Calculated properties

[HSE06@PBE] cuprite-type Ag2O in No. 224: calculated minimum vertical band gap = 1.217 eV [lab value: band gap 1.2 eV (300 K)]
[SCAN] vacancy-ordered double perovskite Cl6PdRb2(111) surface, 22.7 Å film (remark: doubtful: it includes the strain energy of another functional's geometry): E_surf = 0.1 J m-2
[PET-OMat-S (machine-learned potential)] ordered Sc0.6Ga0.4N in No. 71: average volume per atom = 11 A^3/atom
[SCAN] ordered Sn0.25Si0.75C in No. 8 (remark: doubtful: it includes the strain energy of another functional's geometry): ΔHf = 0.8 eV/atom